With PBEsol, we obtain for model 835105 of the Si(001) surface with 1 missing Si and an extra 2 N, 1 O and 1 H an energy from the start of -1.38 eV.

With r2SCAN, we obtain for HfO2: polar orthorhombic HfO2 with 1 N, 1 Zr and 1 H added, and 1 Hf and 1 O removed, structure 19762b an energy from the start of -0.43 eV.